First-principles data

An N atom (in C4H13N2Si; bonded to 2 C and Si; accepting an H bond from N; one of 2 alike) of the adsorbed product of the step N-H* + SiH(NMe2)3 → N-SiH(NMe2)2* + HNMe2 on NH-terminated TiN(111) (1 ML of NH on the sites of the next N layer) (adsorbed at an areal density of 1.08/nm²) was studied in PBEsol ΔSCF on r²SCAN+rVV10 geometries (remark: its lab check passed, but had no case like this; an idealized termination; the product may have lower forms; the hole is probably overscreened in this small cell), where its core-level N 1s binding energy (from the Fermi level, calibrated to one measured line) equals 399.57 eV and its core-level N 1s binding-energy shift (relative to the substrate's own line) equals 2.14 eV.
An N atom (bonded to 2 C and Ta, and to Mo of the surface; one of 2 alike) of intact adsorbed Ta(NtBu)(NEt2)3 on pristine molybdenum (110) substrate (adsorbed at an areal density of 0.65/nm²) was studied in PBEsol ΔSCF on r²SCAN+rVV10 geometries (remark: its lab check passed, but had no case like this), where its core-level N 1s binding energy (from the Fermi level, calibrated to one measured line) equals 398.41 eV.
Within r²SCAN ΔSCF on r²SCAN+rVV10 geometries, a surface N atom (bonded to 2 Si, and to B of the adsorbate; level with the adsorbate-free surface's top heavy atom) beside reacted BCl3 (split into BCl2 (on N) and Cl (on Si)) on adsorbate-free β-Si₃N₄(101̄0) (adsorbed at an areal density of 0.76/nm²) (remark: its lab check passed, but had no case like this; other products may be lower) is found to have a core-level N 1s binding energy (from the vacuum level of the adsorbate-free surface, calibrated to one measured line) of 403.62 eV, a core-level N 1s binding-energy shift (relative to the substrate's own line) of 0.10 eV, an initial-state part of the N 1s shift (relative to the substrate's own line) of -0.04 eV and a final-state (screening) part of the N 1s shift (relative to the substrate's own line) of 0.14 eV.
An N atom (bonded to 2 C and Hf, and to In of the surface) of intact adsorbed HfCp(NMe2)3 on pristine InP(110) (adsorbed at an areal density of 0.68/nm²) was studied in PBEsol ΔSCF on r²SCAN+rVV10 geometries (remark: its lab check passed, but had no case like this), where its core-level N 1s binding energy (from the vacuum level of the adsorbate-free surface, calibrated to one measured line) equals 403.44 eV.
An N atom (bonded to 2 C and Si, and to Cu of the surface) of intact adsorbed SiMe3(NMe2) on bare Cu2O(111) (coverage 0.81 per nm²) was studied in PBEsol ΔSCF on r²SCAN+rVV10 geometries (remark: its lab check passed, but had no case like this; another termination may be more stable; the surface is metastable, as it has a lower form), where its core-level N 1s binding energy (from the vacuum level of the adsorbate-free surface, calibrated to one measured line) equals 405.00 eV.
An N atom (bonded to 2 C and Al; one of 2 alike) of intact adsorbed Al(NMe2)3 on Si(100)-(2×1), with one OH and one H on each dimer, and every OH on the same side of the row (coverage 0.85 per nm²) was studied in PBEsol ΔSCF on r²SCAN+rVV10 geometries (remark: its lab check passed, but had no case like this; the surface is metastable, as it has a lower form; at best metastable, as a reacted form is lower), where its core-level N 1s binding energy (from the vacuum level of the adsorbate-free surface, calibrated to one measured line) equals 401.85 eV.
Within r²SCAN ΔSCF on r²SCAN+rVV10 geometries, an N atom (bonded to 2 C and Hf) of intact adsorbed HfCp(NMe2)3 on clean monoclinic HfO₂(001) surface (adsorbed at an areal density of 0.95/nm²) (remark: its lab check passed, but had no case like this; the surface is metastable, as it has a lower form; partly dissociated, with a bond stretched by over 18%; a bond of the surface opens) is found to have a core-level N 1s binding energy (from the vacuum level of the adsorbate-free surface, calibrated to one measured line) of 402.59 eV.
Within PBEsol ΔSCF on r²SCAN+rVV10 geometries, a surface N atom (bonded to 2 H and Si, and to Al of the adsorbate; donating an H bond to N; 0.4 Å below the adsorbate-free surface's top heavy atom) beside the adsorbed product of the step N-H* + AlCl3 → N-AlCl2* + HCl on (101)-oriented α-cristobalite SiO₂ with 4.9 × 10¹⁴ surface NH₂ groups/cm² (adsorbed at an areal density of 0.61/nm²) (remark: its lab check passed, but had no case like this; one of several forms of this termination; the surface is metastable, as it has a lower form; the product may have lower forms) is found to have a core-level N 1s binding energy (from the vacuum level of the adsorbate-free surface, calibrated to one measured line) of 404.40 eV.
Within PBEsol ΔSCF on r²SCAN+rVV10 geometries, an N atom (in C8H24N4Ta; bonded to 2 C and Ta, and to Ir of the surface; one of 2 alike) of the adsorbed product of the step Ta(NMe2)5 → Ta(NMe2)4* + NMe2* on bare Ir(111) (coverage 0.98 per nm²) (remark: its lab check passed, but had no case like this; the product may have lower forms) is found to have a core-level N 1s binding energy (from the Fermi level, calibrated to one measured line) of 398.45 eV.
Within PBEsol ΔSCF on r²SCAN geometries, an added N atom (bonded to 3 Ti at 2.08 to 2.12 Å and 1 Zr at 2.10 Å; 1.3 Å outside the electrode's outer plane that the polarization points away from) at N on O's site (1.3 Å outside the electrode's outer plane that the polarization points away from) in a stack of orthorhombic Hf0.5Zr0.5O2 between TiN(111) electrodes with 5.6 more O per nm² (remark: atoms' shifts narrowly missed their lab check; one small model of the interface; the oxide has a head-to-head domain wall) is found to have a core-level N 1s binding energy (from the Fermi level, calibrated to one measured line) of 396.89 eV, a core-level N 1s binding-energy shift (relative to the mean line inside the electrode without the defect) of -0.35 eV, an initial-state part of the N 1s shift (relative to the mean line inside the electrode without the defect) of -0.39 eV and a final-state (screening) part of the N 1s shift (relative to the mean line inside the electrode without the defect) of 0.04 eV.
An N atom (bonded to H, C and Si; donating an H bond to O; one of 2 alike) of intact adsorbed SiH2(NHtBu)2 on Ru(0001), with a quarter layer of O in hcp hollows (2×2) (coverage 0.57 per nm²) was studied in r²SCAN ΔSCF on r²SCAN+rVV10 geometries (remark: its lab check passed, but had no case like this; at best metastable, as a reacted form is lower), where its core-level N 1s binding energy (from the Fermi level, calibrated to one measured line) equals 397.80 eV.
An N atom (in C9H17HfN2; bonded to 2 C and Hf; one of 2 alike) of reacted HfCp(NMe2)3 (split into C9H17HfN2 (on Ge) and C2H6N (on Si)) on pristine Si₀.₅Ge₀.₅(100) with buckled dimers in a p(2×2) arrangement (adsorbed at an areal density of 0.82/nm²) was studied in r²SCAN ΔSCF on r²SCAN+rVV10 geometries (remark: its lab check passed, but had no case like this; one random arrangement of the alloy; other products may be lower), where its core-level N 1s binding energy (from the vacuum level of the adsorbate-free surface, calibrated to one measured line) equals 403.12 eV.
A surface N atom (bonded to 2 Al, and to C of the adsorbate; 0.1 Å above the adsorbate-free surface's top heavy atom) beside intact adsorbed W(CO)6 on bare AlN(10-10) (coverage 1.08 per nm²) was studied in HSE06 ΔSCF on r²SCAN+rVV10 geometries (remark: its lab check passed, but had no case like this; at best metastable, as a reacted form is lower; a bond of the surface opens), where its core-level N 1s binding energy (from the vacuum level of the adsorbate-free surface, calibrated to one measured line) equals 401.50 eV and its core-level N 1s binding-energy shift (relative to the substrate's own line) equals 0.37 eV.
Within r²SCAN ΔSCF on r²SCAN+rVV10 geometries, an N atom (bonded to 2 C and Ti, and to Zr of the surface; one of 2 alike) of intact adsorbed Ti(NMe2)4 on bare monoclinic ZrO2(-111) (coverage 0.75 per nm²) (remark: its lab check passed, but had no case like this) is found to have a core-level N 1s binding energy (from the vacuum level of the adsorbate-free surface, calibrated to one measured line) of 402.63 eV.
An N atom (bonded to 2 H and Si, and to Cu of the surface) of intact adsorbed SiMe3(NH2) on pristine copper (111) substrate (adsorbed at an areal density of 1.14/nm²) was studied in PBEsol ΔSCF on r²SCAN+rVV10 geometries (remark: its lab check passed, but had no case like this), where its core-level N 1s binding energy (from the Fermi level, calibrated to one measured line) equals 398.88 eV.
Within HSE06 ΔSCF on r²SCAN+rVV10 geometries, an N atom (bonded to 2 H and N, and to Ga of the surface) of intact adsorbed N2H4 on pristine GaAs(110) (adsorbed at an areal density of 0.74/nm²) (remark: its lab check passed, but had no case like this) is found to have a core-level N 1s binding energy (from the vacuum level of the adsorbate-free surface, calibrated to one measured line) of 405.82 eV.
A surface N atom (bonded to 3 Ga, and to Si of the adsorbate; level with the adsorbate-free surface's top heavy atom) beside intact adsorbed SiF4 on pristine GaN(101̄0) (adsorbed at an areal density of 1.01/nm²) was studied in PBEsol ΔSCF on r²SCAN+rVV10 geometries (remark: its lab check passed, but had no case like this; partly dissociated, with a bond stretched by over 18%), where its core-level N 1s binding energy (from the vacuum level of the adsorbate-free surface, calibrated to one measured line) equals 402.66 eV and its core-level N 1s binding-energy shift (relative to the substrate's own line) equals 0.58 eV.
Within HSE06 ΔSCF on r²SCAN+rVV10 geometries, an N atom (in C4H12NSi; bonded to 2 C and Si) of the adsorbed product of the step O-H* + SiH2(NEt2)2 → O-SiH2(NEt2)* + HNEt2 on wurtzite ZnO(101̄0) hydroxylated to 3.0 terminal and 3.0 bridging OH plus 3.0 adsorbed H₂O per nm² (adsorbed at an areal density of 0.75/nm²) (remark: its lab check passed, but had no case like this; the product may have lower forms) is found to have a core-level N 1s binding energy (from the vacuum level of the adsorbate-free surface, calibrated to one measured line) of 402.81 eV.
An N atom (in C8H25HfN4; bonded to 2 C and Hf, and to Ge of the surface) of reacted Hf(NMe2)4 (turned into C8H26HfN4O (with H2O from the slab, on Ge and O)) on germanium (100) surface (2×1) whose dimers each carry one hydrogen atom and one OH group, with all the groups on the same side of the row (adsorbed at an areal density of 0.78/nm²) was studied in r²SCAN ΔSCF on r²SCAN+rVV10 geometries (remark: its lab check passed, but had no case like this; other products may be lower), where its core-level N 1s binding energy (from the vacuum level of the adsorbate-free surface, calibrated to one measured line) equals 403.28 eV.
An N atom (in H6NSi3; bonded to 3 Si, and to Pd of the surface) of reacted trisilylamine (split into H6NSi3 (on Pd) and 3 × H (on Pd)) on pristine palladium (111) substrate (adsorbed at an areal density of 0.95/nm²) was studied in RPBE ΔSCF on r²SCAN+rVV10 geometries (remark: its lab check passed, but had no case like this; other products may be lower), where its core-level N 1s binding energy (from the Fermi level, calibrated to one measured line) equals 397.06 eV.
Within RPBE ΔSCF on r²SCAN+rVV10 geometries, an N atom (bonded to 2 C and Si, and to Ta of the surface; one of 2 alike) of intact adsorbed SiH2(NEt2)2 on clean (100) facet of the cubic polymorph of TaN (distorted structure) (adsorbed at an areal density of 0.65/nm²) (remark: its lab check passed, but had no case like this; the thin slab distorts; the surface is metastable, as it has a lower form; the slab is probably too thin, so it may be 0.4 eV off; the hole is probably overscreened in this small cell) is found to have a core-level N 1s binding energy (from the Fermi level, calibrated to one measured line) of 399.86 eV and a core-level N 1s binding-energy shift (relative to the substrate's own line) of 1.41 eV.
An N atom (bonded to 1 N at 1.40 Å and 3 Ti at 2.00 to 2.08 Å; bonded to the added N; in the electrode's outer plane) at interstitial N (in the electrode's outer plane) in a stack of monoclinic HfO2(010) between TiN(001) electrodes with 7.5 more O per nm² was studied in r²SCAN ΔSCF (remark: atoms' shifts narrowly missed their lab check; one small model of the interface; includes a wider rearrangement of the stack), where its core-level N 1s binding energy (from the Fermi level, calibrated to one measured line) equals 397.41 eV and its core-level N 1s binding-energy shift (relative to the mean line inside the electrode without the defect) equals 0.34 eV.
Within PBEsol ΔSCF on r²SCAN+rVV10 geometries, an N atom (in a molecule with no bond to the surface; bonded to 2 C and Si; accepting an H bond from O) of intact adsorbed SiH3(NiPr2) on amorphous Al₂O₃ with 7.2 OH groups/nm² (adsorbed at an areal density of 0.90/nm²) (remark: its lab check passed, but had no case like this; one small patch, and a learned potential made the glass; the surface is metastable, as it has a lower form) is found to have a core-level N 1s binding energy (from the vacuum level of the adsorbate-free surface, calibrated to one measured line) of 403.78 eV.
An N atom (bonded to 5 Ti at 2.03 to 2.20 Å; 2.9 Å from the defect's centre; in the electrode's outer plane) at O on N's site (in the electrode's outer plane) in a stack of TiN(001)/monoclinic ZrO₂(010)/TiN(001) capacitor was studied in PBEsol ΔSCF on r²SCAN geometries (remark: atoms' shifts narrowly missed their lab check; one small model of the interface; the stack has a lower, rebuilt form; the stack's own moments are left out), where its core-level N 1s binding energy (from the Fermi level, calibrated to one measured line) equals 396.79 eV, its core-level N 1s binding-energy shift (relative to the mean line inside the electrode without the defect) equals -0.47 eV, its initial-state part of the N 1s shift (relative to the mean line inside the electrode without the defect) equals -0.42 eV and its final-state (screening) part of the N 1s shift (relative to the mean line inside the electrode without the defect) equals -0.05 eV.